{"compound": "Ta6Co16Si7", "space_group": "Fm-3m", "system": "(100) surface, ending in half a plane of Si over Ta", "method": "r2SCAN", "outward relaxation of surface Si atoms relative to the slab center [Å]": -0.19}